Crystal & Space group & Method & Remark & Formation energy [eV per atom] \\
\hline
ScY2AlO6 & P-6m2 & MACE-MPA-0 (machine-learned potential) & - & -3.52 \\
FeTeS & Pmn21 & revTPSS & doubtful: it includes the strain energy of another functional's geometry & -0.29 \\